* N2 adsorption on Si-terminated MnP-type RhSi(011), axes ordered b < a < c: detailed balance with unit sticking on optB88-vdW//rev-vdW-DF2 (remark: the same calculation in rev-vdW-DF2 missed its lab check on binding energies) base-10 logarithm of the desorption rate constant in s⁻¹ at 200 °C 11.8, base-10 logarithm of the desorption rate constant in s⁻¹ at 300 °C 11.9, base-10 logarithm of the desorption rate constant in s⁻¹ at 400 °C 12.0